DFT results

| Compound | Space group | System | Theory | Remark | Result |
|---|---|---|---|---|---|
| densified form of amorphous SiO$_2$ | - | one Ar atom | PBE0-D3(BJ) on r2SCAN+rVV10 geometries | not checked against measurements; the glass is a bond-switching model | solution energy at the lowest site (from the free gas, negative if bound, median over 5 cells) 0.13 eV |
| the reaction Mo(NH3)(CO)2* → Mo(NH2)(CO)2* + H* on Mo/N-terminated β-Mo2N(001) | - | - | rev-vdW-DF2 | this method puts whole depositions too far uphill; the surface itself rearranges | reaction energy (each species adsorbed separately) -0.45 eV |
| zinc-blende AlAs | F-43m | B on As's site | HSE06 | a further charge may be stable | highest stable charge 0.00 e; lowest stable charge -2 e |
| gas-phase dissociative ionization e⁻ + ZrCpMe2 → ZrMe2 + Cp⁺ + 2 e⁻ | - | - | B2GP-PLYP-D3(BJ)//ωB97X-D3(BJ) | not checked against measurements; a ground state's spin is unsure | thermochemical threshold energy at 0 K 12.92 eV |